formula, symmetry, theory, result
W3Mn, "Cmmm, orthorhombic", r2SCAN+rVV10, density of states within about 0.2 eV of the Fermi level 0.612 states/eV per atom; mean Fermi velocity 4.740 10⁵ m/s; spin polarisation near the Fermi level -2.45 %; largest spin moment on one atom 2.826 μB
ScGaAl, "P-6m2, hexagonal", DFT-LDA, density of states within about 0.2 eV of the Fermi level 0.369 states/eV per atom; mean Fermi velocity 5.532 10⁵ m/s